Calculated properties

| Crystal | Symmetry | Case | Method | Remark | Hole mass (harmonic mean over directions) [m_e] |
|---|---|---|---|---|---|
| orthorhombic Hf2BiKO6 | Amm2, orthorhombic | - | PBE+U | - | 1.753 |
| MgZnSi2O6 | R3 | - | PBE | - | 2.229 |
| tetragonal HfZr2Sr3O9 | P4/mmm, tetragonal | - | PBE | doubtful | 1.283 |
| tetragonal TiZrPb2O6 | P4mm, tetragonal | - | PBE | - | 0.575 |
| trigonal Si5Ge7 | P3, trigonal | - | LDA | doubtful: the gap is so narrow that the bands may be inverted | 0.145 |
| trigonal SnMg4SiO8 | P3m1, trigonal | - | PBEsol | - | 3.341 |
| Bi4Te3Se3 | - | two-dimensional crystal, biaxially strained in plane by +2.25% | WC | - | 2.325 |
| Rb6BiAs | P4/mmm | at 4.5 GPa | PBE | doubtful | 0.839 |
| trigonal GeSe2 | P3_221, trigonal | - | LDA | - | 0.562 |
| orthorhombic TaSbO5 | Cmmm, orthorhombic | - | r2SCAN+rVV10 | doubtful | 1.393 |
| hexagonal MoW3S8 | P-6m2, hexagonal | +2.25% [1-100]/[0001] shear strain | PBEsol | - | 0.638 |
| Ag2ClI | R-3m | - | RPBE | - | 0.529 |